Computed values

Ag1 Zn1 Zr2 (space group P4/mmm) by GGA-PBEsol -> second-order elastic constant C13 111.0 GPa, second-order elastic constant C33 147.6 GPa, second-order elastic constant C44 64.94 GPa, Poisson's ratio (Hill) 0.379
Ag1 Cu3 Ru2 (space group Amm2) by PET-OMat-S (machine-learned potential) -> bulk modulus B 167 GPa
O4 Ti1 Zr1 (space group C2), +1.5% biaxial strain parallel to (001) by rigid-ion Morse (force field) (remark: doubtful) -> strain energy 7.074 meV atom⁻¹, mean biaxial stress (tension positive) 5.792 GPa
Cu4 In1 La1 (space group F-43m), -2% biaxial strain parallel to (001) by r2SCAN+D3(BJ) -> strain energy 5.934 meV atom⁻¹, mean biaxial stress (tension positive) -2.958 GPa
Si1 Ta1 Zr1 (space group P-62m) by LDA -> density of states within about 0.2 eV of the Fermi energy 0.926 states/eV per atom
Co4 Nb1 Rh1 (space group F-43m) by r²SCAN -> lowest ω_opt(Γ) (< 0 if imaginary) 111.2 cm^-1
Al6 Cu1 La2 Zn1 (space group P4mm) by PET-OMat-S (machine-learned potential) -> lowest ω_opt(Γ) (< 0 if imaginary) 80.44 cm^-1
Hf2 N6 Nb1 Zr3 (space group P-62m) by SevenNet-l3i5 (machine-learned potential) -> bulk modulus B 273 GPa
Bi3 Br1 O4 (space group P4/mmm) by LDA -> E_f -1.47 eV/atom
ZrIr7 (space group Fm-3m) by r2SCAN+SOC -> theoretical VBM–CBM gap 0.00 eV
As1 Te2 (space group C2/m), sheared by +4.5% between the [001] and [010] axes by vdW-DF3-opt1 (remark: without LO-TO splitting) -> highest Γ-point phonon frequency 190 cm^-1
Ge5 Si3 (space group P-4m2) by HSE (remark: doubtful: it includes the strain energy of another functional's geometry) -> E_f 0.01 eV/atom